Crystal  Space group  System  Theory  Theoretical E_gap [eV]
Si5GeN8  #9  (001) plane strained biaxially by +2%, remaining dimensions unchanged  GFN1-xTB (tight binding)  3.5